| formula | symmetry | case | theory | result |
|---|---|---|---|---|
| TaV2Ru | #216 | (110) facet, 8.6 Å film | hybrid DFT (HSE06) | computed E_gap 0.00 eV |
| GeO2 (germania) | - | (001) surface slab, about 10 Å thick | DFT (r2SCAN) | computed minimum direct energy gap 3.332 eV |